DFT results

r2SCAN meta-GGA gives Co₃AlSi₅ (Imm2) a shear modulus G of 60 GPa and a Young's modulus of elasticity of 163 GPa.
HSE06 hybrid DFT gives Si₇P₈ (C2/m) (temperature: 300) a HSE06 lattice thermal conductivity κ_lat in the c direction at 300 K from the phonon Boltzmann equation of 25.42 W/(m·K).
r2SCAN+rVV10 gives monazite-type calcium sulfate a ρ of 3.23 g cm⁻³, a ΔE vs. competing phases of 7 meV atom⁻¹ and an atomization energy per atom of 5.22 eV atom⁻¹. Experiment gives CaSO4 (Cmcm) a cohesive energy of 2887.8 kJ/mol (298.15 K, enthalpy of atomisation at 298 K). Experiment gives CaSO4 (anhydrite, Cmcm) a density of 2.93 g/cm³ (given as specific gravity).
phonons alone in r2SCAN, at 300 K predicts that fluorite-type CuAl2 (Fm-3m) has a r2SCAN electron mean free path at 300 K of 24.0 nm.
r2SCAN meta-GGA predicts that ZrNbCN (P4/mmm) has a ρ of 7.46 g cm⁻³, a ΔE vs. competing phases of 22 meV atom⁻¹, an atomization energy per atom of 7.40 eV atom⁻¹ and an electronic density of states at the Fermi level N(EF) of 0.28 per eV per atom.
r2SCAN meta-GGA predicts that V₂P₂O₇ (C2/c) has a ρ of 3.75 g cm⁻³, a ΔE vs. competing phases of 72 meV atom⁻¹ and an atomization energy per atom of 5.68 eV atom⁻¹.
optB86b-vdW gives technetium tetrafluoride (TcF₄) (I4/mmm) a formation enthalpy of -2.1 eV atom⁻¹.
r2SCAN+rVV10 gives the (001) surface plane of Pd₂S₃ (Pmmn) a specific surface energy of 0.1 J m-2.
r2SCAN meta-GGA predicts that the (001) surface of CsGaSCl2 (Pnma) has an ionization energy of 6.1 eV.
r2SCAN+rVV10 predicts that ordered GaSb₀.₇₅As₀.₂₅ (P-43m) has a ρ of 5.55 g cm⁻³, a ΔE vs. competing phases of 24 meV atom⁻¹ and an atomization energy per atom of 3.19 eV atom⁻¹.
r2SCAN meta-GGA gives LiSr₄CeCd₄P₇ (R3m) a ρ of 4.67 g cm⁻³, a ΔE vs. competing phases of 33 meV atom⁻¹ and an atomization energy per atom of 3.38 eV atom⁻¹.
r2SCAN meta-GGA predicts that Ti₇N (R-3) (remark: the magnetic order is undecided) has a maximum local magnetic moment of 0.36 Bohr magnetons, a saturation magnetization of 0.03 T, a magnitude of the spin polarization at the Fermi level of 1 % and an energy gain of the FM state over the most stable alternative spin configuration of 2 meV per magnetic atom.
r2SCAN meta-GGA gives the (102) surface plane of Mg₂AuGa₈ (P4/mmm) a work function Φ of 4.0 eV.
r2SCAN meta-GGA predicts that Be₂GeS₄ (P-42m) has a computed bandgap energy of 1.5 eV.
r2SCAN meta-GGA predicts that ScMgPdIn (F-43m) has a ρ of 6.51 g cm⁻³, a ΔE vs. competing phases of 89 meV atom⁻¹, an atomization energy per atom of 3.63 eV atom⁻¹ and an electronic density of states at the Fermi level N(EF) of 0.30 per eV per atom.
Boltzmann equation in r2SCAN gives Cu2Ta3NbO11 (Cc) (temperature: 300) an average lattice thermal conductivity at 300 K from the Boltzmann transport equation with r2SCAN of 2.12 W/(m·K), a r2SCAN BTE mode-averaged phonon linewidth normalized by frequency at 300 K of 3.13 % and a fractional contribution of intermode tunnelling to κph at T = 300 K from the phonon Boltzmann equation in r2SCAN of 33.24 %.